{"compound": "elementary step BHCl* + * → BH* + Cl* on Ru(0001)", "method": "r2SCAN+rVV10//rev-vdW-DF2", "remark": "the same calculation in rev-vdW-DF2 missed its lab check", "forward activation barrier from the adsorbed reactant [eV]": 0.38}
{"compound": "Al(N(CH₃)₂)F₂* → Al(N(CH₃)₂)F* + F* on the Al/Ir-terminated IrAl(110) surface", "method": "optB88-vdW//rev-vdW-DF2", "remark": "the same calculation in rev-vdW-DF2 missed its lab check", "forward activation barrier from the adsorbed reactant [eV]": 0.90, "saddle-point energy with respect to the gaseous reactant [eV]": -1.83}